At the ωB97X-D3(BJ) level, gaseous Ti(MeCp)F3 (name: trifluoro(methylcyclopentadienyl)titanium) shows a shortest center-to-ligand Ti-C distance of 2.334 Å, a longest Ti–C distance from the central atom to a ligand of 2.364 Å, a distance from the titanium centre to a ligand fluorine atom of 1.775 Å, a narrowest F–Ti–F angle of 104 °, a maximum F–Ti–F valence angle of 105 ° and a smallest F-Ti-MeCp angle of 113 degrees. At the PBE0-D3(BJ) level, gaseous Ti(C5Me5)(NEt2)3 shows a shortest Ti–C bond distance between the central atom and a ligand of 2.416 Å, a d_max(Ti-C), center to ligand of 2.484 Å, a Ti-N bond length (central atom to ligand) of 1.934 Å, an IAO partial charge of the central Ti atom of 1.30 e and a q_Bader(Ti), central atom of 2.04 e.